Simulation summary

At the r2SCAN+U level, ferberite (FeWO4) (P2/c) shows a field gradient Vzz (Fe) of 19.0 ×10²¹ V/m², a field gradient's asymmetry (Fe) of 0.04, a field gradient Vzz (W) of 17.9 ×10²¹ V/m² and a field gradient's asymmetry (W) of 0.53.
At the DFT (r2SCAN) level, GdYSe2F2 (P4mm) shows a field gradient Vzz (F) of -0.79 ×10²¹ V/m² and a field gradient's asymmetry (F) of 0.84.
According to r2SCAN+rVV10, BaAg2SiTe2Se2 (C2) has a field gradient Vzz (Ba) of -2.51 ×10²¹ V/m², a field gradient's asymmetry (Ba) of 0.15, a quadrupole coupling size (Ba) of 14.3 MHz, a highest NQR line (Ba) of 7.20 MHz, a field gradient Vzz (Si) of -1.03 ×10²¹ V/m² and a field gradient's asymmetry (Si) of 0.25.
According to r2SCAN+U, CaCdFeF6 (P42nm) has a field gradient Vzz (Fe) of 18.2 ×10²¹ V/m² and a field gradient's asymmetry (Fe) of 0.27.